Computed values

When Ca$_4$NTe$_2$ (No. 139) is calculated with r2SCAN+rVV10, the absorption cross section per unit volume of a small sphere in water from 400 to 700 nm is 3.7 μm²/μm³ and the absorption cross section per unit volume of a small sphere in water from 700 to 1350 nm is 21 μm²/μm³.
When CuRe$_2$O$_8$ (copper(II) perrhenate) (No. 2) is calculated with r2SCAN+rVV10, the electron band mass is 19.00 m_e.
We ran r2SCAN on sarabauite (CaSb$_{10}$O$_{10}$S$_6$) and found that its bulk modulus is 27 GPa.
When Y3Ag2Ga (P-3m1) is calculated with r2SCAN, the unscreened plasma frequency is 3.66 eV, the rms Fermi velocity ⟨v_F²⟩^(1/2) is 4.14 ×10⁵ m/s, the resistivity–mean free path product (ρλ) is 16.3 ×10⁻¹⁶ Ω m², the lowest plasma frequency ω$_p$ is 3.43 eV, the ħω_p (max) is 3.77 eV and the product of bulk resistivity and mean free path (ρ$_{0λ}$) along the optimal axis is 15.3 ×10⁻¹⁶ Ω m².